Simulation summary

We ran r2SCAN+D4 on Br1 F1 Hg1 in P-3m1 and found that its magnetic moment is 0.00 μB per atom.
When TlLaCd3Se5 in P3m1 is calculated with r2SCAN+rVV10, the calculated density is 6.01 g/cm^3, the E_hull (compound itself excluded from the hull) is 9 meV per atom and the E_coh per atom is 3.49 eV atom⁻¹.
We ran r2SCAN+rVV10 with independent particles and HSE06's gap, at long wavelengths on Bi4 O7 in P-1 (gap: HSE06, wavelength: 589, thickness: 500) and found that its n(0) (IPA) is 2.41 and its zero-frequency birefringence at the independent-particle level is 0.077.
When BaHI in P4/nmm is calculated with r2SCAN+rVV10, the bulk modulus is 30 GPa.